First-principles data

| crystal | symmetry | functional | static dielectric constant κ |
|---|---|---|---|
| KSiAsTe | Pca21 | DFT (r2SCAN) | 8.3 |
| NiAs2O4 | P42/mbc | r2SCAN+U, with HSE06's ε∞ | 8.1 |